Simulation summary

According to PET-OMAD-S (machine-learned potential), ScPdAuZn (F-43m, cubic) has a shear modulus (Hill average) of 25.05 GPa, a Young's modulus (Hill average) of 70.49 GPa, an elastic constant C11 of 138.4 GPa, an elastic constant C12 of 120.1 GPa, an elastic constant C44 of 47.69 GPa and a Poisson's ratio (Hill average) of 0.407.
According to EAM (force field), Co2Pt2Ni3 (R-3m, rhombohedral) has a shear modulus (Hill average) of 59.35 GPa, a Young's modulus (Hill average) of 160.7 GPa, an elastic constant C11 of 281.6 GPa, an elastic constant C12 of 147.8 GPa, an elastic constant C13 of 125.1 GPa and an elastic constant C33 of 286.6 GPa.